Calculations on one H2 molecule in non-crystalline Sc2O3 with r2SCAN on r2SCAN+rVV10 geometries (remark: not checked against measurements; a learned potential made the glass; for the intact gas, which may also react with the glass) yield a solution energy at the lowest site (from the free gas, negative if bound, median over 5 cells) of 0.53 eV. With LAK on r2SCAN geometries, we obtain for an In atom (bonded to 6 O; to 5 O without the defect; 2.47 Å from the defect) at interstitial H (charge -1; as a hydroxyl; nearest metals In at 2.5 Å, In at 2.5 Å, In at 2.6 Å, In at 2.9 Å and In at 2.9 Å) in amorphous ternary oxide containing indium and zinc in a mole ratio of 5 to 1 (remark: such values missed their lab check, which had only other elements; a learned potential made the glass; the structure isn't a minimum in HSE06; it may ionize in a larger cell; metals trap two of the electrons, and in HSE06 such forms are almost never as stable as charge +1; includes a lasting rearrangement of the glass) a quadrupole coupling C_Q of ¹¹⁵In of 268 MHz. Calculations on the reaction RuCp2* → Ru(Cp)* + (Cp)* on Ru(10-15) precovered with 1.8 (Cp) per nm² (1.69 nm² surface supercell) with RPBE//rev-vdW-DF2 yield an energy of the transition state relative to the gas-phase reactant of 0.75 eV. With B2GP-PLYP-D3(BJ)//ωB97X-D3(BJ), we obtain for the gas-phase dissociative electron attachment e⁻ + CrO2H(NMe2) → CrO2H + NMe2⁻ (remark: not checked against measurements; the double hybrid and the other functionals disagree; spin-contaminated) a thermochemical threshold energy at 0 K of 5.49 eV. Calculations on the decomposition of AlH(CH3)2* to AlH(CH3)* + CH3* on CH3-covered Al/Ni-terminated NiAl(110) at 7.5 CH3/nm² (0.94 nm² surface supercell) with harmonic transition-state theory on r2SCAN+rVV10//rev-vdW-DF2 (remark: the same calculation in rev-vdW-DF2 missed its lab check on clean surfaces' barriers; the layer rearranges into a lower form than its reference; the barrier may be far too high, as the path may not begin at the reactant's lowest pose; counts from the reactant's rearranged layer; the top may be too high, as its layer is in a higher form than the reactant's) yield a log10 of the backward rate constant in s⁻¹ (300 °C, per site at unit coverages) of 1.4. Calculations on an ordered monolayer of the carboxylic acid C12H24O3 (R-COOH → RCOO* + H*, R = 11-hydroxyundecyl, H* on a surface anion) on bare rutile TiO2(110) (5.23 molecules per nm², 2 per cell) with rev-vdW-DF2 (remark: this kind of calculation missed its lab check; sensitive to the slab's thickness; such tilts were far too large; not every molecule is bonded to the surface; protons moved, so the layer isn't quite the equation's product) yield a mean tilt of the tails from the surface normal of 28 degrees. Calculations on the etch step (*O)2SiF2 + HF(g) + NH3(g) → (*O)SiF3 + *OH + NH3(g) (HF breaking the Si-O back bond, with NH3 as the proton's relay; once the site has reacted with 2 HF) on bare α-quartz SiO2(0001), closed by siloxane bridges (1.44 nm² cell) with r2SCAN+rVV10 (remark: the saddle covers only a later part of the step; so low a frequency is only rough) yield a lower bound on the transition state's imaginary frequency of 105 cm-1. Calculations on the aqueous [Cd(C2H8N2)2(H2O)2]²⁺ ion (distorted octahedral, singlet, ligand bound by 4 amine N; ligand, in any protonation state: ethylenediamine) with ωB97M-V/SMD//B3LYP-D4 with no outer waters yield a lowest Wiberg bond order from Cd to the ligand's amine N of 0.14, a highest Wiberg bond order from Cd to the ligand's amine N of 0.16 and a Wiberg bond order from Cd to water of 0.06. Calculations on gaseous SeMe(OSiMe3) (name: methyl(trimethylsiloxo)selenium) with CCSD(T)//ωB97X-D3(BJ) (remark: not checked against measurements) yield a vertical ionization energy of 8.29 eV, an adiabatic ionization energy of 7.79 eV and an adiabatic electron affinity of 0.73 eV. Calculations on Bi diffusion via vacancies in Ni2Al3 (P-3m1) (Bi_Ni + V_Ni start, lowest-energy pair with Bi on the Al site, rich limits from the elemental phases or spontaneous vacancy formation, competing phases ignored) with optB86b-vdW on r2SCAN geometries (remark: the same calculation in r2SCAN missed its lab check; an upper bound; diffusion in real samples may be far faster) yield an activation energy of diffusion with equilibrium vacancies (Ni-rich) of 2.98 eV and an activation energy of diffusion with equilibrium vacancies (Al-rich) of 1.43 eV. Calculations on the aqueous oxidation of the Ge-Si bond of Ge(OH)F2-SiH3 (a cluster model of SiGe) by H2O2 (3 further explicit waters, etchant at 1 mol/L, multistep oxidation) with r2SCAN-D4/SMD//B3LYP-D4 (remark: this method missed its lab check; in ωB97M-V/SMD it lies below a neighboring minimum, so is no barrier from that side) yield a Gibbs energy of the second transition state relative to the separated reactants (H transfer, 25 °C) of -35.6 kJ/mol. With hybrid DFT (HSE06), we obtain for the La-La pair (LaAl–LaAl) in alpha-alumina (charge +1, spin 1/2, about C1 symmetry, nucleus: O with 2 Al at 1.88 to 1.94 Å and 2 La at 2.20 to 2.41 Å, 2.16 Å from the atom with the most spin) a net p spin on the atom (in its PAW sphere) of 0.342 electrons. Calculations on an In atom (bonded to 5 O; 3.27 Å from the defect) at an O vacancy holding two H (charge 0; as two H on metals; the missing O was bonded to 2 In and 2 Ga; nearest metals Ga at 2.2 Å, Ga at 2.2 Å, In at 2.3 Å, In at 2.8 Å and In at 3.4 Å) in amorphous In-Ga oxide (In:Ga = 1:1) with DFT (r2SCAN) (remark: not checked against measurements; a learned potential made the glass; with the core hole its sign may differ) yield an initial-state In 1s binding-energy shift (relative to its element's mean in the defect-free film) of 0.20 eV and an initial-state In 1s binding-energy shift (relative to the same atom without the defect) of 0.04 eV. Calculations on CH3CHCHC* → CH2CHCHC* + H* on Pt(111) with rev-vdW-DF2 (remark: the barrier may be too low, as DFT didn't follow the whole path) yield a C-H distance in the transition state (breaking bond) of 1.64 Å, a magnitude of the transition state's imaginary frequency (rigid slab) of 362 cm-1, a net Bader charge on the adsorbate in the transition state of 0.02 e and a zero-point correction to the forward barrier of -0.15 eV. With ωB97M-V/C-PCM//B3LYP-D4, we obtain for the Si-N cleavage reaction in silicon nitride wet etching by aqueous HF2⁻ (model cluster Si(OH)3-NHSi(NH2)3) (microsolvated by 3 extra waters, 1 mol/L etchant, associative route) (remark: this method missed its lab check) a Gibbs energy of the reactant complex relative to the separated reactants (25 °C) of 8.7 kJ/mol, a Gibbs energy of the first transition state relative to the separated reactants (Si-F forms, 25 °C) of 65.3 kJ/mol, a Gibbs energy of the intermediate relative to the separated reactants (adduct, 25 °C) of 7.8 kJ/mol and a Gibbs energy of the product complex relative to the separated reactants (25 °C) of -21.0 kJ/mol. With PBE0-D3(BJ)//ωB97X-D3(BJ), we obtain for the gas-phase formation of WCl3I3 and HCl from WCl4I2 and HI by protonolysis (remark: the same calculation in ωB97M-V missed its lab check on transition metals' reaction enthalpies) a reaction enthalpy at 298 K of 12.4 kJ/mol.